With PBEsol+DMFT, we obtain for Sr2TiCrO6 (#225) a maximum dynamically screened moment of a d shell in the paramagnetic state of 1.912 Bohr magnetons and a maximum equal-time d-shell moment of 2.314 Bohr magnetons.
Calculations on Sn_Sb in half-Heusler MgPdSb (#216) (12.5% Sn-doped) with MS-PBEl yield an average DOS within approximately ±0.4 eV of the Fermi level of 0.369 states/eV per atom.
With r²SCAN, we obtain for LiLaO2 (P4/nmm) a conduction-band effective mass of 0.63 m_e.
With HSE06, we obtain for a (001) film of Sc2TaNbGe2 (about 15 Å thick, with Hf for the outermost Sc) an average DOS within approximately ±0.2 eV of the Fermi level of 0.749 states/eV per atom.
With LDA, we obtain for Pt_Al in 2H delafossite silver aluminate (1 of 8 replaced) (remark: doubtful) a total spin magnetic moment of the cell of 0.186 Bohr magnetons and a largest on-site spin moment of 0.074 Bohr magnetons.
With OFR2, we obtain for a neutral Ag vacancy (site 4 of 4) in Ag9Ga2Sn (P4/mmm) (24-atom cell, from the pure elements) (remark: doubtful: it includes the strain energy of another functional's geometry) an E_f of 0.55 eV.
With GGA-PBEsol, we obtain for ZrNbTaAu2 (#63) an average DOS within approximately ±0.4 eV of the Fermi level of 0.722 states/eV per atom, an isotropic shear modulus μ (Hill approximation) of 63.52 GPa, a Young's modulus (Voigt–Reuss–Hill average) of 170.3 GPa, a highest Gamma-point phonon wavenumber of the calculated cell of 207.2 cm^-1, a ΔH_mix relative to Nb2TaAu2 (I4/mmm) and Zr2TaAu2 (I4/mmm) of -6.163 meV/atom and a Voigt-Reuss-Hill Poisson ratio ν_VRH of 0.340.
Calculations on neutral V_Ge (site 5 of 5) in ordered Sn0.1Ge0.9 (#44) (calculated in a cell of 30 atoms) with HSE06 yield an average DOS within approximately ±0.4 eV of the Fermi level of 0.176 states/eV per atom.
Calculations on a Ba2Sr2P2O(100) slab (#139) (d_slab = 4.8 Å) with sX-LDA yield a theoretical Eg (direct) of 0.972 eV.
With r²SCAN, we obtain for a FePdAl2(110) slab (#123) (d_slab = 6.2 Å) a net magnetic moment μ of 0.48 μB/atom.
Calculations on a neutral Sn-on-Pd antisite in SrPdSn3 (I4mm) (25-atom cell) with r²SCAN yield an average DOS within approximately ±0.4 eV of the Fermi level of 0.319 states/eV per atom.
With r²SCAN, we obtain for the (100) surface of WRu3 (I4/mmm) (7.6 Å film) an average nearest-neighbor distance ⟨dNN⟩ of 2.581 Å, a slab thickness between the outermost nuclei of 5.750 Å and a shortest interatomic distance of 2.545 Å.